Simulation summary

- Li2BeSiTe4 [I-4, no. 82]: PET-OMat-S (machine-learned potential) lowest optical phonon at the zone centre (negative if imaginary) 51.03 cm⁻¹